[r2SCAN+rVV10] HfF4(100), ligand transfer F* + Zn(CH3)2 → CH3* + ZnF(CH3), which hands CH3 to a top Hf atom (originally bonded to 6 F), 1.52 nm² cell: length of the new C-Hf bond in the product = 2.16 Å